## trigonal Mn4Ta2O9(0001) slab (P-3c1, trigonal)
r2SCAN+U results
surface energy σ: 0.88 J/m^2

## orthorhombic Cs2Te3(101) slab (Cmc21, orthorhombic)
r2SCAN+rVV10 results
surface energy σ: 0.28 J/m^2

## CrB-type HfAl(130) slab
DFT (r2SCAN) results
surface energy σ: 2.03 J/m^2

## tetragonal MgTiIn2(211) slab (P4/mmm, tetragonal)
r2SCAN+rVV10 results
surface energy σ: 1.23 J/m^2

## orthorhombic Ba7Al4Ge9(101) slab (Fmm2, orthorhombic)
DFT (r2SCAN) results
surface energy σ: 0.62 J/m^2

## rhombohedral Li2Ca2Cu15(11-23) slab (R-3m, rhombohedral)
DFT (r2SCAN) results
surface energy σ: 1.30 J/m^2

## NbMo4 (R-3m), (11-20) surface
DFT (r2SCAN) results
surface energy σ: 2.92 J/m^2

## monoclinic Ag2TeS2(20-1) slab (C2/m, monoclinic)
r2SCAN+rVV10 results
remark: perhaps lowered by a distortion
surface energy σ: 0.33 J/m^2

## half-Heusler TiPdSn(210) slab
DFT (r2SCAN) results
surface energy σ: 1.72 J/m^2

## tetragonal MgMnGe(001) slab (P4/nmm, tetragonal)
DFT (r2SCAN) results
surface energy σ: 0.82 J/m^2

## orthorhombic BaSr2Zn4(107) slab (Immm, orthorhombic)
DFT (r2SCAN) results
surface energy σ: 0.50 J/m^2

## rhombohedral Ho3Cd8(0001) slab (R-3m, rhombohedral)
DFT (r2SCAN) results
surface energy σ: 1.02 J/m^2

## rhombohedral YZrN2(10-14) slab (R-3m, rhombohedral)
DFT (r2SCAN) results
surface energy σ: 1.35 J/m^2

## Hf2NbSn (Cmcm), (001) surface
DFT (r2SCAN) results
surface energy σ: 1.78 J/m^2

## orthorhombic Hg2In5Te2(401) slab (Cmce, orthorhombic)
r2SCAN+rVV10 results
surface energy σ: 0.48 J/m^2

## ZnBe2S3 (Fdd2), (132) surface
r2SCAN+rVV10 results
surface energy σ: 0.78 J/m^2

## Ca3SnH2 (Cmcm), (221) surface
DFT (r2SCAN) results
surface energy σ: 0.69 J/m^2

## monoclinic La4C5Cl2(312) slab (C2/m, monoclinic)
DFT (r2SCAN) results
surface energy σ: 0.59 J/m^2

## tetragonal NaAlTe2(100) slab (I4/mcm, tetragonal)
DFT (r2SCAN) results
surface energy σ: 0.15 J/m^2

## triclinic Cs2Li2TiO4(101) slab (P-1, triclinic)
DFT (r2SCAN) results
surface energy σ: 0.32 J/m^2

## cubic Zr2Co6C(211) slab (Fm-3m, cubic)
DFT (r2SCAN) results
surface energy σ: 2.42 J/m^2

## tetragonal Zr3Si2(301) slab (P4/mbm, tetragonal)
DFT (r2SCAN) results
surface energy σ: 2.16 J/m^2

## monoclinic NaNb2O4(AsO4) (P21/c, monoclinic), (010) slab
DFT (r2SCAN) results
surface energy σ: 0.67 J/m^2

## sulvanite-type copper niobium selenide(311) slab
DFT (r2SCAN) results
remark: may be polar
surface energy σ: 0.61 J/m^2

## hexagonal Ta2Co3Si(20-21) slab (P63/mmc, hexagonal)
DFT (r2SCAN) results
surface energy σ: 2.85 J/m^2

## trigonal LaMnSbO6(10-11) slab (P312, trigonal)
DFT (r2SCAN) results
surface energy σ: 1.11 J/m^2

## Bi4Te5S (Cm), (100) surface
r2SCAN+D4 results
surface energy σ: 0.12 J/m^2

## orthorhombic GaSbTe(201) slab (Pnma, orthorhombic)
r2SCAN+rVV10 results
remark: may be polar
surface energy σ: 0.53 J/m^2

## Mn13Fe2 (P-1), (11-2) surface
DFT (r2SCAN) results
surface energy σ: 1.82 J/m^2

## orthorhombic Ba2Bi3(010) slab (Immm, orthorhombic)
r2SCAN+rVV10 results
surface energy σ: 0.54 J/m^2

## hexagonal Ti4PN3(10-10) slab (P63/mmc, hexagonal)
DFT (r2SCAN) results
surface energy σ: 1.85 J/m^2

## rhombohedral TiVC2(10-14) slab (R-3m, rhombohedral)
DFT (r2SCAN) results
surface energy σ: 1.52 J/m^2